With PBEsol on HSE06 geometries, we obtain for titanium in an interstitial position in gallium(III) arsenide (charge +1, spin 3/2, about Td symmetry, nucleus: As with 4 Ga at 2.46 to 2.53 Å and 1 Ti at 2.85 Å, 2.85 Å from the atom with the most spin, mean of 6 alike) a CQ(⁷⁵As) of -13.4 MHz and a net unpaired spin inside the atomic Voronoi polyhedron of 0.088 electrons.